| compound | space group | case | theory | remark | result |
|---|---|---|---|---|---|
| ordered CuScS0.5Te1.5 | C2, monoclinic | (100)-plane biaxial strain: +0.5% | LDA | - | strain energy 0.340 meV/atom; average in-plane stress (tensile positive) 0.502 GPa |
| Au3In | Pm-3m | - | rev-vdW-DF2 | - | calculated E_gap 0.00 eV |
| ordered Mg0.6Zn0.4O | C2/m, monoclinic | - | r2SCAN+D4 | - | conduction-band effective mass 0.31 m_0 |
| AgPbF6 | P-1 | - | MACE-MPA-0 (machine-learned potential) | without LO-TO splitting | highest phonon wavenumber at q = 0 (without LO–TO splitting) 459 cm⁻¹ |